Simulation summary

crystal; space group; case; theory; result
Al8Ir; I4/mmm, tetragonal; at 20 GPa; PET-OMat-S (machine-learned potential); volume per atom 13.6 Å³ per atom
Tl2TeO4; I4/mmm, tetragonal; -; LDA; hole effective mass (harmonic mean over directions) 0.757 mₑ